Task: estimate the PBEsol result for random substitution of silicon by nickel in Ni3Si in Pm-3m (23% of Si sites or 5.8 defects per 100 total sites, initial magnetic moments parallel).
Answer: typical Si–Si nearest-neighbor distance 3.46 Å, typical separation of Si from its nearest Ni neighbour 2.42 Å and typical Ni–Ni nearest-neighbor distance 2.43 Å

Q: What does PBEsol give for randomly placed Co vacancies in Co2Si in Pnma (6.2 per 100 lattice sites, or 9% of the Co sites, begun with parallel moments)?
A: The typical Si–Si nearest-neighbor distance is 2.96 Å, the typical separation of Si from its nearest Co neighbour is 2.25 Å and the typical Co–Co nearest-neighbor distance is 2.43 Å.

Q: What does PBEsol give for amorphous Ti36Si24N40 (melt-quenched) (remark: not fully relaxed; a learned potential made the glass)?
A: The typical Si–Si nearest-neighbor distance is 2.40 Å, the typical separation between each Si atom and its closest Ti atom is 2.61 Å, the typical separation between each Si atom and its closest N atom is 1.80 Å, the typical Ti–Ti nearest-neighbor distance is 2.83 Å, the typical separation between each Ti atom and its closest N atom is 1.96 Å and the typical N–N nearest-neighbor distance is 2.70 Å.